Computed values

## La5ScO9 (Cm)
r2SCAN results
remark: doubtful: the cell and its end members may not have kept one structure
energy of mixing from Sc2O3 and La2O3 in the C2/m structure: 37.87 meV/atom